Calculated properties

SevenNet-l3i5 (machine-learned potential) predicts that Ca₂TiSnO₆ in P4/mmm has a V/N of 12.6 Å³ per atom.
r²SCAN predicts that BaBVO5 in P3221 has a largest local spin magnetic moment μ_spin of 0.000 μ_B.
vdW-DF-cx gives Ta₃VS₁₀ in P4mm (at p = 1 GPa) a net magnetization of 0.05 μB/atom.
HSE06@PBE gives LiGeNbO5 in Pnma a calculated minimum direct band gap of 5.728 eV.
CHGNet 0.3.0 (machine-learned potential) predicts that stannic sulfide (SnS₂) in Fd3̄m (+1% equibiaxial strain in (001)) has an energy relative to the unstrained structure of 0.415 meV per atom and a mean in-plane stress σ_∥ (positive = tensile) of 0.241 GPa.
vdW-DF-cx predicts that ordered Ga₀.₅Al₀.₅Sb in Cm has a calculated band gap of 0.48 eV.
HSEsol predicts that lithium metatantalate (LiTaO₃) in Cmcm has a calculated band gap of 5.18 eV. Experimentally, LiTaO3 (R3c) has a band gap of 4.6 eV.
GGA-PBE gives MnZnPI in Cm a net magnetization of 0.00 μB/atom.